Calculated properties

Within r²SCAN, a hydroxyl's O at interstitial H (charge +1) in amorphous oxide with a metal composition of In:Ga:Zn = 1:1:4 (remark: such values missed their lab check; a learned potential made the glass; most sites include a lasting rearrangement of the glass) is found to have a ⟨abs(C_Q)⟩ of ¹⁷O over 5 sites bonded to 3 Zn of 5.30 MHz.